DFT results

Within PBEsol, Al2GaLaZn [Imm2, orthorhombic] is found to have a lowest zone-center optical phonon frequency (negative if imaginary) of 65.02 cm⁻¹, an electron-phonon coupling strength λ of 0.257 and an electronic mean free path ℓ at 300 K of 11.05 nm.

Within PET-OMat-S (machine-learned potential), SrRuO3 [Imma] is found to have a lowest zone-center optical phonon frequency (negative if imaginary) of 53.06 cm⁻¹.

Within r2SCAN, O6RuSr2Zn [I4/m, tetragonal] is found to have a lowest zone-center optical phonon frequency (negative if imaginary) of 50.90 cm⁻¹.

Within PET-OMAD-S (machine-learned potential), GaAl4As3Bi2 [R3m] is found to have a lowest zone-center optical phonon frequency (negative if imaginary) of 27.17 cm⁻¹, an average lattice thermal conductivity at 300 K of 7.342 W/(m K), a lattice contribution to the thermal conductivity normal to the c axis at 300 K of 9.166 W/(m K), a κL along the c axis at 300 K of 3.694 W/(m K) and an average κL at 300 K (isotopically pure) of 7.347 W/(m K).

Within PET-OMat-S (machine-learned potential), PtRhTa [P6_3/mmc, hexagonal] (in the unit cell of TaRhCo) is found to have a lowest zone-center optical phonon frequency (negative if imaginary) of 69.75 cm⁻¹.

AlMoV4 [P4/mmm, tetragonal] was studied in HISS, where its lowest zone-center optical phonon frequency (negative if imaginary) equals 60.69 cm⁻¹.

Within BEEF-vdW, Ir2RhV [P4/mmm, tetragonal] ((110) biaxial strain, ε = +2%) is found to have a lowest zone-center optical phonon frequency (negative if imaginary) of 82.88 cm⁻¹.

Within PBEsol, WMo2Mn [F-43m] is found to have a lowest zone-center optical phonon frequency (negative if imaginary) of 137.4 cm⁻¹.

Se4SnTi [P-3m1, trigonal] was studied in HSE06+D3(BJ), where its lowest zone-center optical phonon frequency (negative if imaginary) equals 30.75 cm⁻¹.

Within PET-OMAD-S (machine-learned potential), Al4IrLa2Pd [Amm2, orthorhombic] is found to have a lowest zone-center optical phonon frequency (negative if imaginary) of 44.72 cm⁻¹.

Within PBEsol, B4InNSb4 [R3m, rhombohedral] is found to have a lowest zone-center optical phonon frequency (negative if imaginary) of 47.44 cm⁻¹.

lead sulfide [P2_1/m, monoclinic] was studied in PBEsol, where its lowest zone-center optical phonon frequency (negative if imaginary) equals 33.38 cm⁻¹.

Within r2SCAN+D3(BJ), ordered PtSe1.5Te0.5 [P3m1, trigonal] is found to have a lowest zone-center optical phonon frequency (negative if imaginary) of 34.18 cm⁻¹.

ordered Ca0.8Ba0.2Te [I4/mmm, tetragonal] (in the unit cell of Ca4PbTe5) was studied in r2SCAN, where its lowest zone-center optical phonon frequency (negative if imaginary) equals 32.13 cm⁻¹, its average electronic part of the relative permittivity equals 5.991 and its long-wavelength refractive index n∞ averaged over polarisation directions equals 2.448.

Within r2SCAN, GeHfN4Pb2 [Cm, monoclinic] (in the unit cell of Sn2HfGeN4) is found to have a lowest zone-center optical phonon frequency (negative if imaginary) of 65.20 cm⁻¹.

Within PET-OMat-S (machine-learned potential), Ti2Pd2NiCuZn2 [P-4m2] is found to have a lowest zone-center optical phonon frequency (negative if imaginary) of 24.86 cm⁻¹.